## CaCu4Zn2 (I4/mmm)
PET-OMAD-S (machine-learned potential) results
lowest optical phonon at the zone centre (negative if imaginary): 102.6 cm⁻¹

## YSc2AlN4 (R-3m), +1.6% biaxial strain in the (10-10) plane, other dimensions held
PBEsol results
lowest optical phonon at the zone centre (negative if imaginary): 124.7 cm⁻¹

## CuAsTe (Pnma)
r2SCAN results
remark: metallic, and in good metals electrons carry most of the heat; the lattice part leaves out scattering by electrons, so may be too high
lowest optical phonon at the zone centre (negative if imaginary): 36.52 cm⁻¹
mean lattice thermal conductivity at 300 K: 6.914 W/(m K)
mean lattice thermal conductivity at 300 K with a single isotope of each element: 7.022 W/(m K)

## CdPb4STe4 (R3m), [11-20], [1-100] shear strain component = +2.4%
PBEsol results
lowest optical phonon at the zone centre (negative if imaginary): 32.22 cm⁻¹

## SrNbSbO6 (Cm), on the lattice of BaNbSbO6
r2SCAN results
lowest optical phonon at the zone centre (negative if imaginary): 96.56 cm⁻¹
mean electronic relative permittivity: 3.560
long-wavelength refractive index (mean over directions): 1.887

## Ti4RuPd (P4/mmm), -3% biaxial strain in the (001) plane
HSE06 results
lowest optical phonon at the zone centre (negative if imaginary): 98.61 cm⁻¹

## MnCuGa (P63/mmc)
SevenNet-l3i5 (machine-learned potential) results
lowest optical phonon at the zone centre (negative if imaginary): 41.93 cm⁻¹

## Ge3Sn6C (R3m), at 1.5 GPa
r2SCAN results
lowest optical phonon at the zone centre (negative if imaginary): 26.66 cm⁻¹

## In3Ga5As8 (R3m)
r2SCAN results
lowest optical phonon at the zone centre (negative if imaginary): 27.35 cm⁻¹
mean lattice thermal conductivity at 300 K: 16.38 W/(m K)
lattice thermal conductivity across the c axis at 300 K: 18.45 W/(m K)
lattice thermal conductivity along the c axis at 300 K: 12.23 W/(m K)
mean lattice thermal conductivity at 300 K with a single isotope of each element: 16.54 W/(m K)

## Rb2MgHgF6 (Fm-3m)
PBEsol results
lowest optical phonon at the zone centre (negative if imaginary): 33.39 cm⁻¹
mean electronic relative permittivity: 2.471
long-wavelength refractive index (mean over directions): 1.572
birefringence (extraordinary less ordinary index): 0.000

## MgPbSnTe3 (Imm2)
r2SCAN results
lowest optical phonon at the zone centre (negative if imaginary): -35.83 cm⁻¹

## ordered AlI0.5Cl0.5Br2 (P1)
rVV10 results
remark: doubtful: it relaxed to a cell whose proportions differ from the given one's by over 8%
lowest optical phonon at the zone centre (negative if imaginary): 59.84 cm⁻¹

## AlCo2La (R-3m)
PET-OMat-S (machine-learned potential) results
lowest optical phonon at the zone centre (negative if imaginary): 82.57 cm⁻¹

## Cd3Se7Zn4 (R3m), -1% (0001) biaxial strain
r2SCAN results
lowest optical phonon at the zone centre (negative if imaginary): 20.74 cm⁻¹

## ordered In0.5Al0.25Ga0.25S (I-42m)
PBEsol results
lowest optical phonon at the zone centre (negative if imaginary): -56.07 cm⁻¹

## CHf4N3 (P-3m1)
PET-OMat-S (machine-learned potential) results
lowest optical phonon at the zone centre (negative if imaginary): 77.55 cm⁻¹

## GeHfS2 (R-3m), cell parameters taken from HfSnS2
PBEsol results
lowest optical phonon at the zone centre (negative if imaginary): -35.00 cm⁻¹

## AlNi6Zr (P4/mmm), 8 GPa
EAM (force field) results
lowest optical phonon at the zone centre (negative if imaginary): 132.4 cm⁻¹

## NiRu3 (C2/m)
PBEsol results
lowest optical phonon at the zone centre (negative if imaginary): 111.7 cm⁻¹

## RhRuSnZn (F-43m)
PET-OMat-S (machine-learned potential) results
lowest optical phonon at the zone centre (negative if imaginary): 161.1 cm⁻¹

## PtS2SeSnTe (C2/m), +2.4% [010] uniaxial strain
r2SCAN+D3(BJ) results
lowest optical phonon at the zone centre (negative if imaginary): 68.90 cm⁻¹

## AlGa5Sb6 (P3m1)
r2SCAN results
lowest optical phonon at the zone centre (negative if imaginary): 30.05 cm⁻¹
mean lattice thermal conductivity at 300 K: 27.78 W/(m K)
lattice thermal conductivity across the c axis at 300 K: 31.05 W/(m K)
mean lattice thermal conductivity at 300 K with a single isotope of each element: 28.33 W/(m K)

## Sr3SSe2 (P-3m1), +1% uniaxial strain along [1-100]
HSE06 results
lowest optical phonon at the zone centre (negative if imaginary): 76.88 cm⁻¹

## LaAg2Al2 (I4/mmm), +0.75% biaxial strain in the (110) plane
PBEsol results
lowest optical phonon at the zone centre (negative if imaginary): 57.66 cm⁻¹

## WC-type molybdenum mononitride, [11-20], [0001] shear strain component = +1.2%
LDA results
lowest optical phonon at the zone centre (negative if imaginary): 508.6 cm⁻¹

## MoN4Zr3 (Pmm2)
PBEsol results
lowest optical phonon at the zone centre (negative if imaginary): 147.5 cm⁻¹
electron-phonon coupling constant λ: 0.496
electrons' mean free path at 300 K: 3.870 nm

## ordered SrCdSi0.5Ge0.5 (P4mm)
PET-MAD-S 1.6 (machine-learned potential) results
lowest optical phonon at the zone centre (negative if imaginary): 87.57 cm⁻¹

## MgNb2Ni3 (P4/mmm), +1.6% biaxial strain in the (001) plane
r2SCAN results
lowest optical phonon at the zone centre (negative if imaginary): 95.60 cm⁻¹

## Cu2HfSe3 (P21/m)
r2SCAN results
lowest optical phonon at the zone centre (negative if imaginary): 42.35 cm⁻¹
mean lattice thermal conductivity at 300 K: 0.948 W/(m K)
mean lattice thermal conductivity at 300 K with a single isotope of each element: 0.950 W/(m K)

## MnPt2Ga (Fm-3m)
PBEsol results
lowest optical phonon at the zone centre (negative if imaginary): 76.35 cm⁻¹

## CoPtTaZn (I-4m2)
HSE06 results
lowest optical phonon at the zone centre (negative if imaginary): 138.4 cm⁻¹

## Br4F4Pb3Sn (Cm), +1.6% strain along the [010] axis, no transverse cell relaxation
rVV10 results
lowest optical phonon at the zone centre (negative if imaginary): 33.48 cm⁻¹